Task: estimate the optB88-vdW result for ordered ScP<sub>0.5</sub>Sb<sub>0.5</sub> in P6<sub>3</sub>/mmc, hexagonal.
Answer: electronic density of states near the Fermi level (within about 0.2 eV) 0.361 states/eV per atom

Task: estimate the HSE06+D3(BJ) result for C<sub>6</sub>H<sub>6</sub>N<sub>2</sub>OS<sub>2</sub> in P2<sub>1</sub>, monoclinic (remark: doubtful).
Answer: electron effective mass 7.75 mₑ

Q: What does HSE06 give for CaBi<sub>2</sub>HfO<sub>6</sub> in R3, rhombohedral (at a pressure of 8 GPa)?
A: The calculated energy band gap is 4.3 eV.

Task: estimate the HSE06 result for CuPO3 in P42/mnm.
Answer: calculated direct band gap 2.404 eV

In the lab, Mg2SiO4 (forsterite, Pnma) at ambient pressure shows a band gap of 7.8 eV.
Q: What does revTPSS give for wadsleyite (Mg2SiO4) in Imma (at 20 GPa)?
A: The calculated energy band gap is 5.5 eV.

Q: What does rev-vdW-DF2 give for Cu<sub>2</sub>TeBr<sub>6</sub> in R-3, rhombohedral (remark: doubtful)?
A: The harmonic average of the effective mass of holes over crystal directions is 2.059 mₑ.

Task: estimate the r2SCAN result for Cd5S2SeTe2 in Cm (remark: doubtful).
Answer: harmonic average of the effective mass of holes over crystal directions 0.256 mₑ

Q: What does GFN1-xTB (tight binding) give for Zr2S3Se in C2/m (remark: doubtful)?
A: The electron effective mass is 3.22 mₑ.

Task: estimate the SevenNet-0 (machine-learned potential) result for Al<sub>7</sub>P<sub>5</sub>Sb<sub>2</sub> in R3m, rhombohedral.
Answer: volume per atom 23 Å³ per atom

Q: What does r2SCAN give for Rh<sub>3</sub>Pb<sub>2</sub>S<sub>2</sub> in R-3m, rhombohedral ((0001)-plane biaxial strain: +0.8%)?
A: The volume per atom is 19 Å³ per atom.

Task: estimate the MACE-MPA-0 (machine-learned potential) result for Zr<sub>4</sub>Pd<sub>7</sub>Ge<sub>6</sub> in Im-3m, cubic (remark: without LO-TO splitting).
Answer: ω<sub>max</sub>(Γ) 209 cm⁻¹

Q: What does r2SCAN give for Tl<sub>2</sub>VSCl<sub>5</sub> in I4mm, tetragonal ((001) in-plane biaxial strain of +3%, no out-of-plane cell relaxation)?
A: The energy relative to the unstrained structure is 5.012 meV per atom and the direction-averaged in-plane stress σ<sub>ip</sub> (positive for tension) is 1.147 GPa.

Task: estimate the CHGNet 0.3.0 (machine-learned potential) result for NiPd<sub>4</sub>In in Cmmm, orthorhombic (at a pressure of 6 GPa).
Answer: volume per atom 15 Å³ per atom

Q: What does r2SCAN give for Sc<sub>3</sub>Cu<sub>2</sub>Li in P4/mmm, tetragonal?
A: The mass per unit volume is 4.014 g/cc, the avg. NN distance r<sub>NN</sub> is 2.825 Å, the cell length a is 3.262 Å, the c-axis length is 10.45 Å and the mean distance between the lithium site and the 8 closest atoms is 3.095 Å.

Q: What does M08-SO give for Cs<sub>2</sub>SiH<sub>6</sub> in Fm-3m, cubic (ε = +2% along [001], all other strain components zero)?
A: The calculated direct band gap is 5.404 eV.

Task: estimate the MACE-MPA-0+D3(BJ) (machine-learned potential) result for Cd<sub>4</sub>AsSe<sub>2</sub>I in Aem2, orthorhombic.
Answer: arithmetic mean of the Voigt and Reuss shear moduli 9.20 GPa, isotropic Young's modulus in the Voigt–Reuss–Hill (VRH) scheme 25.54 GPa, Γ-point frequency of the computational cell's topmost phonon branch 233.4 cm⁻¹, ΔE vs. I-42m order -4.860 meV per atom, ν<sub>VRH</sub> 0.388 and isotropic aggregate V<sub>P</sub> 3.054 km s⁻¹

Task: estimate the PBEsol result for Hg<sub>3</sub>Be<sub>2</sub>Se<sub>3</sub>Te<sub>2</sub> in R3m, rhombohedral (at a pressure of 4 GPa).
Answer: electronic density of states near the Fermi level (within about 0.2 eV) 0.371 states/eV per atom

Task: estimate the PET-OMat-S (machine-learned potential) result for FeCoNi<sub>3</sub> in Imm2, orthorhombic.
Answer: softest optical mode frequency at q = 0 (negative if unstable) 116.6 cm⁻¹

Q: What does PBEsol+DMFT give for MnNi<sub>2</sub>Bi in P4/mmm, tetragonal?
A: The largest persistent d-electron local moment in the paramagnet is 3.630 μ_B and the instantaneous d-shell moment (maximum over sites) is 3.752 μ_B.

Task: estimate the r2SCAN result for Zr<sub>6</sub>W in R-3, rhombohedral.
Answer: mass per unit volume 7.884 g/cc, avg. NN distance r<sub>NN</sub> 2.833 Å, cell length a 13.10 Å, c-axis length 3.107 Å and mean distance between the zirconium site and the 14 closest atoms 3.287 Å

Q: What does r2SCAN give for BaPO3 in Fm-3m?
A: The electron effective mass is 0.32 mₑ.

Q: What does LDA give for Mn<sub>4</sub>NiIn<sub>5</sub> in P4/mmm, tetragonal?
A: The net magnetic moment μ is 1.3 Bohr magnetons per atom.

Task: estimate the HSE06 result for Y<sub>4</sub>CuAuZn<sub>2</sub> in Pmm2, orthorhombic.
Answer: calculated energy band gap 0.0 eV

Task: estimate the HSE12s result for IrAuCd<sub>2</sub>In<sub>2</sub> in P4/mmm, tetragonal.
Answer: calculated energy band gap 0.0 eV